We ran r²SCAN on an O atom (bonded to 1 Ga and 2 Zn; 3.78 Å from the defect) at an O vacancy (charge +2; the missing O was bonded to 1 Ga and 3 Zn; nearest metals Ga at 2.1 Å, Zn at 2.2 Å, Zn at 2.4 Å, Zn at 3.1 Å and Zn at 3.1 Å) in amorphous Ga-Zn-O with Ga:Zn = 1:2 (remark: not checked against measurements; a learned potential made the glass; without the cell's charged background, about 0.2 eV higher per unit of positive charge; with the core hole its sign may differ) and found that its O 1s binding energy shift without final-state effects, relative to the O average in the defect-free film is -0.21 eV and its ΔE$_{B}$(O 1s, initial state) with respect to the same site in the defect-free cell is 0.29 eV.
When Ni adsorbed on free-standing single-layer GaSe is calculated with r²SCAN+rVV10 (remark: the same atoms are lower as another defect; such values missed their lab check), the (-/2-) CTL above the VBM is 2.84 eV, the (-/2-) CTL below the CBM is -0.25 eV and the absolute (-1/-2) transition level (vacuum level = 0) is -3.24 eV.
When interstitial H in tetragonal PbTiO3 (space group P4mm) is calculated with HSE06 (remark: a lower state may be missing; a charge may not be stable; the host's gap is unsure), the (+/0) CTL above the VBM is 2.77 eV, the (+/0) CTL below the CBM is 0.38 eV, the (0/-) CTL above the VBM is 2.97 eV and the (0/-) CTL below the CBM is 0.18 eV.
When an O vacancy at the 180° domain wall on (010) in polar orthorhombic (Pca2₁) HfO$_{2}$ (defect of charge +2 at the 3-coordinated O site (0.25, 0.75, 0.25) in paraelectric parent coordinates, one per 53 Å² of Pbca-like wall, tetragonal pattern inverted, polar layers unshifted, oxygen traversing the cation plane as the wall advances) is calculated with PBEsol on r²SCAN+rVV10 geometries (remark: not checked against measurements), the total barrier to moving the same area of domain wall with no defect present is 0.806 eV.
When the etch step (*Si)3SiCl + HF(g) → (*Si)2SiClF + *SiH (HF breaking the Si-Si back bond) on Cl-terminated Si(111) with one Cl per top-layer Si atom (1.15 nm² surface cell) is calculated with r²SCAN+rVV10 (remark: other bonds change too), the zero-point energy contribution to the activation energy from the adsorbed state is -0.11 eV, the zero-point correction to the apparent activation barrier, measured from the separated reactants is -0.08 eV and the ΔZPE of reaction (separated reactants → product) is 0.03 eV.
We ran LAK on r²SCAN geometries on an O atom (bonded to 1 In, 1 Ga and 1 Zn at 1.79 to 2.08 Å) in underdense amorphous InGaZnO$_{4}$ of density 5.53 g/cm³ (pristine structure from quench run 6) (remark: such values missed their lab check; a learned potential made the glass) and found that its ¹⁷O quadrupolar coupling constant C_Q is 4.82 MHz.
We ran scalar-relativistic r²SCAN on an isolated pair of neutral Li and C atoms (lowest electronic state found, positive if the C end is positive) and found that its μ(R = 1.2 Å) is -4.49 D, its μ(R = 1.3 Å) is -4.61 D, its μ(R = 1.4 Å) is -4.80 D and its μ(R = 1.5 Å) is -5.04 D.
We ran LAK with a full core hole on r²SCAN geometries on an O atom (neighbours Ga at 1.83 Å (which has 4 O), Zn at 1.98 Å (4 O), In at 2.14 Å (5 O)) in amorphous oxide with a metal composition of In:Ga:Zn = 1:1:4 (pristine, quenched model 3, 1 eV broadening, energies calibrated against the measured ZnO peak) (remark: not checked against measurements; a learned potential made the glass) and found that its O K-edge absorption cross section at the 1st of 5 peaks is 0.92 Mb, its O K-edge absorption cross section at the 2nd of 5 peaks is 0.98 Mb, its absolute height of the 3rd of 5 oxygen K-edge absorption peaks is 0.82 Mb, its σ$_{abs}$ at the 4th of 5 O K-edge maxima is 0.43 Mb and its σ$_{abs}$ at the 5th of 5 O K-edge maxima is 0.44 Mb.